DFT results

| compound | symmetry | theory | remark | E_mix (ref. HfO2 and ZrO2, both P42/nmc) [meV/atom] |
|---|---|---|---|---|
| ordered Hf0.5Zr0.5O2 | I41/a, no. 88 | sX-LDA | doubtful: it includes the strain energy of another functional's geometry | 0.259 |